Simulation summary

Crystal; Space group; Case; Theory; Electron work function [eV]; experiment
Mg2Pt2Ga; C2/c; (11-1) surface; DFT-r2SCAN; 4.00; -
W3NiB3; Cmcm; (113) surface, no spin; DFT-r2SCAN; 4.95; -
Zr4N3(31-1); C2/m; -; DFT-r2SCAN; 2.79; -
RuAuBe2(100); Fm-3m; -; r²SCAN+rVV10; 4.76; -
HfZrO(102); P2_1/c; -; DFT-r2SCAN; 3.80; -
TaNiB2(101); Pnma; no spin; DFT-r2SCAN; 4.54; -
Y2RhSi2(20-1); C2/m; -; DFT-r2SCAN; 2.83; -
Pd5GeSb(102); P4/mmm; -; DFT-r2SCAN; 4.68; -
Sc3Hf2Sb3(10-12); P6_3/mcm; -; r²SCAN+rVV10; 3.76; -
CaCu3Ga2(201); Cmmm; -; DFT-r2SCAN; 3.95; -
Fe3Co4Ga; R-3m; (11-23) surface; DFT-r2SCAN; 4.41; -
Lu3Al(10-11); P6_3/mmc; -; DFT-r2SCAN; 3.31; -
Li2Ga7(11-20); R3m; -; DFT-r2SCAN; 4.01; -
Ti6Ga2C(10-10); P-3m1; -; DFT-r2SCAN; 4.21; -
Er3InN(210); Pm-3m; -; DFT-PBEsol; 3.32; -
LaIr2O6(0001); P-31m; -; DFT-r2SCAN; 4.92; -
Ca5Au4; P21/c; (102) surface; r²SCAN+rVV10; 2.99; -
Fe5AlSi4(105); P4/mmm; no spin; DFT-r2SCAN; 4.89; -
Fe8Zn(001); I4/mmm; -; DFT-r2SCAN; 3.77; -
LaTe5; Cmcm; (081) surface; r²SCAN+D4; 5.46; -
MgRh2P; Cmcm; (112) surface; DFT-r2SCAN; 4.48; -
γ-gallium(001); -; -; DFT-r2SCAN; 4.25; Ga (Cmce): work function = 4.2 eV (metallic)
La3RhPd(10-2); P2_1/c; -; DFT-r2SCAN; 2.47; -
Hf2ZrGaN; Cmcm; (010) surface; DFT-r2SCAN; 4.89; -
Mn7Pt9; I4/mmm; (112) surface; DFT-r2SCAN; 4.36; -
Pd2Au3In3(201); Pbam; -; r²SCAN+rVV10; 4.71; -
NaAu4Ga2(010); P2_1/c; -; DFT-r2SCAN; 3.82; -
NaAg3Al2(11-21); P6/mmm; -; DFT-r2SCAN; 4.11; -
Pd9ZnSb2(113); P4/mmm; -; DFT-r2SCAN; 4.74; -
ScSnO2(0001); R-3m; -; DFT-r2SCAN; 2.98; -
Ba3MoN3(11-20); P6_3/m; -; DFT-r2SCAN; 1.92; -
Ag2Au2In(112); C2/c; -; DFT-r2SCAN; 4.58; -